First-principles data

compound, symmetry, case, functional, remark, result
chalcopyrite CuBS2, -, (100) in-plane biaxial strain of +2.25%, WC, -, V/N 14.2 Å³/atom
IrRuCaAs2, "I-4m2, No. 119", -, PET-OMAD-S (machine-learned potential), without LO-TO splitting, highest phonon wavenumber at q = 0 (without LO–TO splitting) 258 cm⁻¹
Sc2Sr3O7, "I4/mmm, No. 139", -, DFT-HSE06, -, V/N 14.5 Å³/atom
ordered Sn0.25Si0.75, "Cm, No. 8", (001) in-plane biaxial strain of +1.5%, GFN1-xTB (tight binding), -, E_strain 4.105 meV atom⁻¹; average in-plane stress (tensile positive) 1.804 GPa
Y2La3Mg, "P4/mmm, No. 123", -, DFT (LDA), -, mean density of states in a window of roughly ±0.2 eV centred on E_F 1.359 states/eV per atom
ordered In0.5Al0.5S, "C2/c, No. 15", constrained to the InAlSe2 lattice, DFT-PBEsol, -, nearest-neighbor distance averaged over all atoms 2.462 Å; average of the 2 shortest interatomic distances from the S site 2.295 Å
RbBaSb, P63/mmc, -, DFT-PBEsol, -, polycrystalline shear modulus in the Voigt-Reuss-Hill approximation 9.98 GPa; Hill Young's modulus E_H 26.00 GPa; stiffness matrix element C11 43.04 GPa; stiffness matrix element C12 32.22 GPa; stiffness matrix element C13 5.43 GPa; stiffness matrix element C33 35.46 GPa
Sr2LiNTe, "P4/mmm, No. 123", -, DFT-PBEsol, -, V/N 23.0 Å³/atom
Cu2Sc3Mg, "P4/mmm, No. 123", constrained to the MgSc3Ru2 lattice, DFT-r2SCAN, -, nearest-neighbor distance averaged over all atoms 2.837 Å; average of the 8 shortest interatomic distances from the Cu site 2.787 Å
Ir5Ti, "Cmmm, No. 65", -, DFT-PBEsol, -, Θ_D (elastic) 445.9 K
MoHfGe, "Pnma, No. 62", (010) in-plane biaxial strain of +1%, DFT-r2SCAN, -, mean density of states in a window of roughly ±0.4 eV centred on E_F 0.428 states/eV per atom; E_strain 2.863 meV atom⁻¹; average in-plane stress (tensile positive) 2.695 GPa
ScSi2, "P2_1/m, No. 11", -, DFT (LDA), -, mean density of states in a window of roughly ±0.4 eV centred on E_F 0.389 states/eV per atom